DFT results

At the r²SCAN with spin–orbit coupling level, BiTi4Hf (C2/m, no. 12) shows a magnetic anisotropy constant K of 0.38 MJ/m³ and an E_MCA of 0.069 meV per magnetic atom.